[HISS] 1T-NbTe₂, 2D slab, layer count 4: computed E_gap = 0.00 eV; vs observed: bulk NbTe2 (C2/m): band gap = 0 eV (a metal, no gap)
[PBEsol] Y₂CdGe₂ [P4/mbm]: N(E) within ~0.4 eV of E_F = 0.322 states/eV per atom
[PET-MAD-S 1.6 (machine-learned potential)] BaGaSbF [P4/nmm], (100) facet, slab thickness = 9.6 Å: surface energy σ = 0.35 J/m^2
[r2SCAN] TaNbRu3Co3 [P-4m2]: N(E) within ~0.4 eV of E_F = 1.041 states/eV per atom
[r2SCAN] IrRhZn4Si2, (11-20) film, about 8 Å thick, with Pt for the outermost Ir: vacuum work function = 4.73 eV
[HSE06] wurtzite GaAs [P6₃mc], Te_Ga center, substituted fraction x = 1/18 (remark: doubtful: it includes the strain energy of another functional's geometry): substitutional energy = 3.67 eV
[PBEsol] BaSc₂As₂ [I4/mmm], (101) facet, slab thickness = 8.3 Å: vacuum work function = 3.27 eV
[r2SCAN] ErSnGe [Cmcm], (001) surface, 4.0 Å film: net spin moment = 0.91 Bohr magnetons per atom
[r2SCAN] CuPtF₆ [R3̄], Bi_Pt center, substituted fraction x = 1/4: substitutional energy = -4.13 eV
[DD-PBE0] MgCd₅S₆ [P3m1], Se_S center (site 2 of 6), substituted fraction x = 1/18: computed widest band gap in the vicinity of the Fermi level = 2.621 eV, computed HOMO-LUMO gap = 2.621 eV
[LDA] In4Al2P3As3 [Pmm2], Sn substituting for P (site 2 of 3), 1 in 6: computed HOMO-LUMO gap = 0.000 eV
[r2SCAN] CuAlTe2 [Fdd2]: lattice constant a = 8.546 Å, length of lattice vector b = 8.550 Å, lattice parameter c = 12.00 Å, calculated density = 5.239 g/cm^3, mean nearest-neighbour distance = 2.596 Å, avg. distance from Al to its 4 NNs = 2.639 Å; vs observed: CuAlTe2 (chalcopyrite, I-42d): density = 5.5 g/cm³
[HSE06] Fe₅CoNi₄ [P4/m], (110) facet, slab thickness = 7.9 Å (remark: doubtful: it includes the strain energy of another functional's geometry): surface energy σ = 2.27 J/m^2
[r2SCAN] ZrRhCuSi₂ [F222]: V/N = 14.7 A^3/atom
[r2SCAN] LiFeCl₄ [I4̄]: V/N = 26.4 A^3/atom
[PBEsol] La₂CrGa₆ [Fm3̄m], (110) facet, slab thickness = 9.4 Å (remark: not the ground state): net spin moment = 0.37 Bohr magnetons per atom
[HSE06] Sc₃NiCu₂ [Cmmm], (010) facet, slab thickness = 13.4 Å: computed E_gap = 0.00 eV
[r2SCAN+rVV10] Ti₄FeNi [Cmmm], (010) facet, slab thickness = 14.3 Å (remark: doubtful): surface energy σ = 2.13 J/m^2
[r2SCAN] PtIn₅ [I4/mcm]: formation enthalpy = -0.27 eV/atom
[r2SCAN] Hf₆PtSn [Pm3̄], Sn_Pt (q = 0) center, 32-atom supercell, referenced to the pure elements: E_form = 0.68 eV
[HISS] Ti₄Fe [I4/m]: N(E) within ~0.2 eV of E_F = 0.844 states/eV per atom
[HSE06] CaInAlF₆ [P312], Hᵢ (q = 0) center, supercell of 27 atoms: computed widest band gap in the vicinity of the Fermi level = 2.136 eV, computed HOMO-LUMO gap = 2.058 eV, total spin magnetic moment of the cell = 1 μ_B, maximum local spin moment = 0.217 μ_B
[PBEsol+D3(BJ)] ordered Si₀.₅Sn₀.₅ [P3̄m1]: computed widest band gap in the vicinity of the Fermi level = 0.273 eV, computed HOMO-LUMO gap = 0.273 eV
[r2SCAN] Cu3Au-type PtNi₃, (111) facet, slab thickness = 4.2 Å: N(E) within ~0.2 eV of E_F = 1.095 states/eV per atom, spin polarization near the Fermi level = -66.80 %, maximum local spin moment = 0.977 μ_B, μ_orb of the most magnetic element = 0.040 μ_B